Calculated properties

HSE predicts that Nb on Zr's site next to interstitial H in monoclinic ZrO2 (space group P21/c) (charge -1, spin 1/2, about C1 symmetry, nucleus: Nb with 1 H at 1.77 Å and 7 O at 2.08 to 2.34 Å, part of the defect and with the most spin) (remark: transition-metal guests' couplings missed their lab check; the orbital term is left out, and may be large) has a dipolar ⁹³Nb hyperfine coupling T (A∥ = A_iso + 2T) of -98.0 MHz.
PBEsol on HSE06 geometries gives Nb on Hf's site next to S on O's site in monoclinic HfO2 (space group P21/c) (charge 0, spin 1/2, on the O site with 3 Hf at a mean 2.08 Å, about C1 symmetry, nucleus: Nb with 6 O at 2.09 to 2.23 Å and 1 S at 2.31 Å, part of the defect and with the most spin) (remark: transition-metal guests' couplings missed their lab check; the orbital term is left out, and may be large) a dipolar ⁹³Nb hyperfine coupling T (A∥ = A_iso + 2T) of -77.6 MHz.
DD-PBE0 on HSE06 geometries gives a Nb_C center in diamond (carbon) (charge 0, spin 1/2, about D2d symmetry, nucleus: Nb with 12 C at 1.89 to 2.59 Å, part of the defect and with the most spin) (remark: transition-metal guests' couplings missed their lab check; the orbital term is left out, and may be large) a dipolar ⁹³Nb hyperfine coupling T (A∥ = A_iso + 2T) of -78.7 MHz.